r²SCAN+SOC run on TiTaNb2C3 in R3m finished: mean density of states in a window of roughly ±0.2 eV centred on EF = 0.457 states/eV per atom
OFR2 run on CoSn4 in P4/nbm finished: mean density of states in a window of roughly ±0.2 eV centred on EF = 0.424 states/eV per atom
BEEF-vdW run on Pt2AuZn3 (110) in P4/mmm, slab thickness = 8.0 Å (remark: doubtful) finished: mean density of states in a window of roughly ±0.2 eV centred on EF = 0.344 states/eV per atom
r²SCAN run on Sc2Ti2CBi2, (001) thin film, ~15 Å thick, indexed on the ordered crystal's axes finished: mean density of states in a window of roughly ±0.2 eV centred on EF = 0.663 states/eV per atom
HISS run on Zn2Al7 in P-31m finished: mean density of states in a window of roughly ±0.2 eV centred on EF = 0.288 states/eV per atom
HSE12s run on Ni4Cu3Al in I4/mmm finished: mean density of states in a window of roughly ±0.2 eV centred on EF = 0.378 states/eV per atom
HSE run on SrMgAu2Ge2 (11-20) in P-3m1, slab thickness = 6.6 Å finished: mean density of states in a window of roughly ±0.2 eV centred on EF = 0.421 states/eV per atom
mBEEF run on MnFeGe (010) in Pmmn, slab thickness = 5.7 Å finished: mean density of states in a window of roughly ±0.2 eV centred on EF = 0.548 states/eV per atom, near-EF spin polarization = -22.59 %, highest spin moment of any atom = 4.041 Bohr magnetons
PBEsol+SOC run on La2Fe3 in P-3m1, (10-10) surface, 3.5 Å film finished: mean density of states in a window of roughly ±0.2 eV centred on EF = 0.737 states/eV per atom, highest spin moment of any atom = 2.216 Bohr magnetons, largest magnitude of the atomic orbital moment μL = 0.062 Bohr magnetons
TM run on HfZr2NbN4 (11-20) in R3m, slab thickness = 7.9 Å finished: mean density of states in a window of roughly ±0.2 eV centred on EF = 0.438 states/eV per atom
r²SCAN+rVV10 run on TiNi2Al5 (100) in I4/mmm, slab thickness = 9.8 Å finished: mean density of states in a window of roughly ±0.2 eV centred on EF = 0.438 states/eV per atom
DFT-LDA run on Ca4Mg (110) in I4/m, slab thickness = 13.6 Å finished: mean density of states in a window of roughly ±0.2 eV centred on EF = 1.409 states/eV per atom
r²SCAN run on quaternary Heusler MnRhCoSn (110), slab thickness = 8.6 Å finished: mean density of states in a window of roughly ±0.2 eV centred on EF = 0.453 states/eV per atom, near-EF spin polarization = 12.21 %, highest spin moment of any atom = 4.076 Bohr magnetons
GGA-PBEsol run on Pd6InBi2, (10-10) film, about 13 Å thick (on the ordered crystal's own axes), with Ni for the outermost Pd finished: mean density of states in a window of roughly ±0.2 eV centred on EF = 0.528 states/eV per atom
HSE run on Pd2Ga2Al, (10-10) thin film, ~11 Å thick, indexed on the ordered crystal's axes finished: mean density of states in a window of roughly ±0.2 eV centred on EF = 0.326 states/eV per atom
GGA-PBEsol run on Sc3SnO in P4/mbm finished: mean density of states in a window of roughly ±0.2 eV centred on EF = 0.875 states/eV per atom
HSE run on MoPt6Ni5, (001) film, about 11 Å thick ({110} on the underlying tetragonal axes), with Pd for the outermost Ni finished: mean density of states in a window of roughly ±0.2 eV centred on EF = 0.350 states/eV per atom, near-EF spin polarization = -3.77 %, highest spin moment of any atom = 1.370 Bohr magnetons
HSE run on Au2GeBi2 (100) in P-1, slab thickness = 7.9 Å finished: mean density of states in a window of roughly ±0.2 eV centred on EF = 0.293 states/eV per atom
GGA-PBEsol run on Ba2Au2SnAs (11-20) in P-6m2, slab thickness = 4.6 Å finished: mean density of states in a window of roughly ±0.2 eV centred on EF = 0.650 states/eV per atom
GGA-PBEsol run on ScPdAuZn (110) in F-43m, slab thickness = 6.8 Å (remark: doubtful: the k-mesh, or the interpolation on it, may be too coarse) finished: mean density of states in a window of roughly ±0.2 eV centred on EF = 0.621 states/eV per atom
BEEF-vdW run on Ca2Rh6B (111) in Fm-3m, slab thickness = 4.7 Å finished: mean density of states in a window of roughly ±0.2 eV centred on EF = 1.246 states/eV per atom
GGA-PBEsol run on Y6PdCu5 in Cmmm, (010) surface, 7.3 Å film finished: mean density of states in a window of roughly ±0.2 eV centred on EF = 0.891 states/eV per atom
GGA-PBEsol run on La3As2S (100) in Immm, slab thickness = 8.5 Å finished: mean density of states in a window of roughly ±0.2 eV centred on EF = 0.503 states/eV per atom
GGA-PBEsol run on Co3NiSiGe (100) in Pmn21, slab thickness = 5.5 Å finished: mean density of states in a window of roughly ±0.2 eV centred on EF = 1.080 states/eV per atom, near-EF spin polarization = -47.00 %, highest spin moment of any atom = 1.167 Bohr magnetons
GGA-PBEsol run on SmCu2Sn2 (100) in P4/nmm, slab thickness = 6.6 Å finished: mean density of states in a window of roughly ±0.2 eV centred on EF = 2.350 states/eV per atom, near-EF spin polarization = 74.76 %, highest spin moment of any atom = 5.714 Bohr magnetons
HSE run on hexagonal TaB2 finished: mean density of states in a window of roughly ±0.2 eV centred on EF = 0.296 states/eV per atom, average Fermi velocity = 10.04 10⁵ m/s
GGA-PBEsol run on ZrNiB4 (110) in Cmmm, slab thickness = 11.2 Å finished: mean density of states in a window of roughly ±0.2 eV centred on EF = 0.322 states/eV per atom
r²SCAN run on La2Cu2O5 (010) in Pbam, slab thickness = 15.6 Å finished: mean density of states in a window of roughly ±0.2 eV centred on EF = 0.297 states/eV per atom
HSE run on In5Ge (100) in Cmmm, slab thickness = 10.6 Å finished: mean density of states in a window of roughly ±0.2 eV centred on EF = 0.284 states/eV per atom
HISS run on SrMg2PtGa, (100) thin film, around 9 angstroms thick, outermost gallium swapped out for silicon (remark: doubtful) finished: mean density of states in a window of roughly ±0.2 eV centred on EF = 0.487 states/eV per atom
GGA-PBEsol run on Y2Pd2Ga (100) in P4/mbm, slab thickness = 11.2 Å finished: mean density of states in a window of roughly ±0.2 eV centred on EF = 0.633 states/eV per atom
r²SCAN run on CaPd2Sn in Pna21, (100) surface, 3.7 Å film finished: mean density of states in a window of roughly ±0.2 eV centred on EF = 0.550 states/eV per atom